Simulation summary

amorphous ternary oxide containing gallium and zinc in a mole ratio of 1 to 2, Ga atom (with a share of the trapped electrons; neighbours O at 1.89, 1.90 and 1.97 Å; nearest metal Zn at 2.47 Å; 3.17 Å from the defect) at interstitial H (charge -1; as a hydroxyl; nearest metals Zn at 2.5 Å, Ga at 2.5 Å, Zn at 2.6 Å, Zn at 2.7 Å and Zn at 3.0 Å) / r2SCAN (remark: such values missed their lab check; a learned potential made the glass; metals trap two of the electrons, and in HSE06 such forms are almost never as stable as charge +1; includes a lasting rearrangement of the glass) / ⁷¹Ga quadrupolar coupling constant C_Q: -21.9 MHz / asymmetry parameter of the nuclear quadrupole interaction: 0.40
amorphous In-Ga-Zn oxide (In:Ga:Zn = 2:3:1), Ga atom (bonded to 4 O at 1.83 to 1.86 Å) (the highest in coupling of 3 such), defect-free, quenched sample 7 / r2SCAN (remark: such values missed their lab check; a learned potential made the glass; the sign means little, as η is near 1) / ⁷¹Ga quadrupolar coupling constant C_Q: 15.4 MHz / asymmetry parameter of the nuclear quadrupole interaction: 0.96
am-Ga₂O₃, Ga atom (bonded to 5 O; 3.32 Å from the defect) at an O vacancy holding one H (charge -1; as H on metal; the missing O was bonded to 3 Ga; nearest metals Ga at 1.5 Å, Ga at 1.7 Å, Ga at 2.0 Å, Ga at 3.1 Å and Ga at 3.3 Å) / LAK on r2SCAN geometries (remark: such values missed their lab check; a learned potential made the glass; metals trap two of the electrons) / ⁷¹Ga quadrupolar coupling constant C_Q: -11.2 MHz
amorphous In-Ga oxide (In:Ga = 1:2), Ga atom (bonded to 5 O at 1.86 to 2.03 Å), defect-free, quenched sample 8 / HSE06 on r2SCAN geometries (remark: such values missed their lab check; a learned potential made the glass; the sign means little, as η is near 1) / ⁷¹Ga quadrupolar coupling constant C_Q: 13.4 MHz
amorphous ternary oxide containing gallium and zinc in a mole ratio of 5 to 1, Ga atom (bonded to 4 O at 1.81 to 1.88 Å) (the highest in coupling of 3 such), defect-free, quenched sample 5 / HSE06 on r2SCAN geometries (remark: such values missed their lab check; a learned potential made the glass) / ⁷¹Ga quadrupolar coupling constant C_Q: 23.7 MHz
amorphous ternary oxide containing gallium and zinc in a mole ratio of 2 to 1, Ga atom (bonded to 5 O; to 4 O without the defect; 3.94 Å from the defect) at interstitial H (charge +1; as a hydroxyl; nearest metals Ga at 2.4 Å, Zn at 2.4 Å, Ga at 2.6 Å, Ga at 3.1 Å and Ga at 3.3 Å) / LAK on r2SCAN geometries (remark: such values missed their lab check; a learned potential made the glass) / ⁷¹Ga quadrupolar coupling constant C_Q: -18.5 MHz
amorphous In-Ga-Zn-O (In:Ga:Zn = 1:4:1), Ga atom (bonded to 5 O at 1.86 to 2.00 Å), defect-free, quenched sample 3 / HSE06 on r2SCAN geometries (remark: such values missed their lab check; a learned potential made the glass) / ⁷¹Ga quadrupolar coupling constant C_Q: 11.1 MHz
amorphous ternary oxide containing indium and gallium in a mole ratio of 1 to 5, Ga atom (bonded to 4 O at 1.83 to 1.88 Å) (the higher in coupling of 2 such), defect-free, quenched sample 5 / r2SCAN (remark: such values missed their lab check; a learned potential made the glass) / ⁷¹Ga quadrupolar coupling constant C_Q: -11.0 MHz / asymmetry parameter of the nuclear quadrupole interaction: 0.72
low-density amorphous structure of InGaZnO₄ at 5.53 grams per cubic centimetre, Ga atom (bonded to 4 O; 3.97 Å from the defect) at interstitial H (charge +1; as a hydroxyl; nearest metals In at 2.5 Å, In at 2.6 Å, Ga at 2.9 Å, In at 3.2 Å and In at 3.5 Å) / r2SCAN (remark: such values missed their lab check; a learned potential made the glass) / ⁷¹Ga quadrupolar coupling constant C_Q: 14.9 MHz / asymmetry parameter of the nuclear quadrupole interaction: 0.14
amorphous ternary oxide containing gallium and zinc in a mole ratio of 1 to 1, Ga atom (bonded to 5 O; to 4 O without the defect; 3.37 Å from the defect) at an O vacancy (charge +2; the missing O was bonded to 2 Ga and 1 Zn; nearest metals Zn at 1.5 Å, Ga at 2.1 Å, Ga at 2.9 Å, Zn at 3.1 Å and Ga at 3.3 Å) / LAK on r2SCAN geometries (remark: such values missed their lab check; a learned potential made the glass; includes a lasting rearrangement of the glass) / ⁷¹Ga quadrupolar coupling constant C_Q: 19.7 MHz